First-principles data

DD-RSH-CAM gives a native Ge interstitial in cristobalite-like GeSe2 (space group I-42d, #122) (remark: further charges may be stable) a (0/2+) charge transition level above the VBM of 1.58 eV, a (0/2+) charge transition level below the CBM of 1.42 eV, a (2−/0) charge transition level above the VBM of 2.26 eV and a (2−/0) charge transition level below the CBM of 0.74 eV.